First-principles data

In2PAs (Pm); TPSS (remark: doubtful: it includes the strain energy of another functional's geometry); total energy minus that of the Pm configuration in which 44% of pairs are unlike: -0.381 meV/atom